DFT results

Ni5 Pt3 Rh6 (Amm2) / DFT-r2SCAN (remark: doubtful) / energy of mixing from Rh3Ni4 and Rh3Pt4 in the I4/mmm structure -44.61 meV/atom